First-principles data

[transition-state theory on ωB97M-V//r2SCAN+rVV10] hydroxylated monoclinic ZrO2(-111), with 4.5 bridging OH per nm², carrying the product of O-H* + Ru(PhEt)(Et-chd) → O-Ru(PhEt)(Et-chd·H)*, reaction Ru(PhEt)(Et-chd·H)* + H2 → Ru(Et-chd·H)(H2)* + PhEt (with further changes of bonds, with the co-reactant's H-H bond parted), surface cell area 1.33 nm², p = 10 Pa (remark: not checked against measurements; a lower path may exist; an unconfirmed saddle; other bonds change too; the saddle may be that of another motion; with estimated vibrations): log10 of the rate constant from the adsorbed state in s⁻¹ at 250 °C = -2.2
[transition-state theory on HSE06-D3(BJ)//r2SCAN+rVV10] product state of O-H* + MoCp2H2 → O-MoH(C₅H₅)₂* + H₂ on a-Ta₂O₅ at 4.7 OH nm⁻², reaction MoH(C5H5)2* + H2 → MoH2(C5H5)* + CpH, surface cell area 1.27 nm², p = 10 Pa (remark: not checked against measurements; its electronic state is in doubt; one patch of a glass that a learned potential made; the precursor's own reaction is doubtful; the slab has a lower form): log10 of net reaction events per site per second at 150 °C, disregarding competing reactions = -21.4, log10 of net reaction events per site per second at 250 °C, disregarding competing reactions = -16.8, log10 of net reaction events per site per second at 350 °C, disregarding competing reactions = -13.7, log10 of net reaction events per site per second at 450 °C, disregarding competing reactions = -11.5